First-principles data

DFT (PBEsol) run on Ge2Si (Pnnm, no. 58) finished: electronic density of states near the Fermi level (within about 0.2 eV) = 0.339 states/eV per atom